LAK run on In1 N6 Sc4 Y1 (space group Pmmm) finished: calculated band-gap energy = 1.00 eV
DD-r²SCANH run on F3 Fr1 Sr1 (space group Pm3̄m) finished: calculated band-gap energy = 11.07 eV
MS0 run on Ba1 La1 Mg2 (space group P4/mmm) finished: calculated band-gap energy = 0.00 eV
vdW-DF3-opt1 run on Cd2Pb2STe3 (space group P3m1) finished: calculated band-gap energy = 1.18 eV
HSE06 run on Fe4 Ru1 Ta1 (space group F4̄3m) finished: calculated band-gap energy = 0.00 eV
GW (G₀W₀@r²SCAN) run on CsFeF6 (space group R-3m) finished: calculated band-gap energy = 5.66 eV
AM05 run on Ba4Zr3PbO12 (space group Im-3m), +1.6% uniaxial strain along [111], other dimensions held finished: calculated band-gap energy = 2.26 eV
HSE06 run on barium aluminum niobate (Ba₂AlNbO₆) (space group Fm3̄m), +1% [111] uniaxial strain finished: calculated band-gap energy = 4.42 eV
HSE06 run on Al2 Ba2 Cd3 Si2 Zn1 (space group C2) finished: calculated band-gap energy = 0.00 eV
r²SCAN+SOC run on eta-AuSn4 (space group Ccce), -0.8% uniaxial strain along [100] finished: calculated band-gap energy = 0.00 eV
r²SCAN+rVV10 run on Sc2CuGa3 (space group P3m1) finished: calculated band-gap energy = 0.00 eV
HSE06@PBE run on antifluorite Na2S (space group Fm-3m) finished: calculated band-gap energy = 3.51 eV